Formula  Symmetry  System  Functional  Remark  Result
Zn3CdGa2N2O4  P1  -  DFT-r2SCAN  -  electron effective mass m* 0.16 mₑ
Ba3SbO6  R-3  Sn substituting for Sb, 1 in 4  DFT-r2SCAN  -  near-Fermi-level density of states (DOS, window half-width ≈ 0.4 eV) 0.890 states/eV per atom
Hf4Zr2TiN7  R3m  carbon replacing nitrogen (site 4 of 7), 4.76% C doping  DFT-r2SCAN  -  lattice parameter along the a axis 3.194 Å; c 54.70 Å; mean dopant-site bond length (CN = 6) 2.253 Å; ΔV_atom/V_atom 0.407 %
CdSn2Te3  I4/mmm  neutral Cd vacancy, 30-atom cell, from the pure elements  PET-OMat-S (machine-learned potential)  -  formation enthalpy 0.54 eV
SrPd2Ga  P63/mmc  neutral missing strontium atom, 32-atom supercell, referenced to the pure elements  DFT-r2SCAN  doubtful  formation enthalpy 3.29 eV
YScGa  P4/nmm  -  HSEsol  -  near-Fermi-level density of states (DOS, window half-width ≈ 0.2 eV) 0.775 states/eV per atom
Hf4CuZn3(110) surface  P4/mmm  11.4 Å thick film  DFT-HSE06  -  near-Fermi-level density of states (DOS, window half-width ≈ 0.2 eV) 0.672 states/eV per atom
Fr2MgS2  Ibam  -  DFT-HSE06  -  computed largest energy gap near the Fermi level 3.148 eV; computed E_LUMO − E_HOMO 3.148 eV